Q: What does PBEsol give for Ga2Al2N3Sb (Pm, No. 6)?
A: The mean distance from the Sb site to its 4 nearest neighbours is 2.742 Å.

Q: What does PBE give for InAl2N3 (Cm, No. 8)?
A: The volume is 12.3 Å³ per atom.

Q: What does r²SCAN+rVV10 give for β-tin-type indium(III) antimonide (+1% biaxial strain parallel to (001))?
A: The computed band gap is 0.00 eV.
Measurements on unstrained InSb (ZnS type, F-43m) find a band gap of 0.17 eV (298 K).

Q: What does PBE+D3(BJ) give for In5GaSe5S (P3m1) (-1.5% uniaxial strain along [1-100])?
A: The computed smallest direct gap is 0.344 eV.

Task: estimate the HSE06@PBE result for β-silicon nitride (P63/m, No. 176) (pressure: 8 GPa).
Answer: computed smallest direct gap 6.087 eV
As measured, Si3N4 (γ, spinel, Fd-3m) at ambient pressure has a band gap of 5.05 eV.

Q: What does r²SCAN+D3(BJ) give for zinc-blende GaN (F-43m) (+1.5% uniaxial strain along [111])?
A: The energy relative to the unstrained cell is 2.863 meV/atom and the uniaxial stress, positive in tension is 5.679 GPa.

Q: What does revPBE give for Na2NbBiO6 (R-3, No. 148)?
A: The computed band gap is 0.75 eV.

Task: estimate the r²SCAN result for InAlN2 (P-6m2) (at 4 GPa).
Answer: change in volume -2.163 %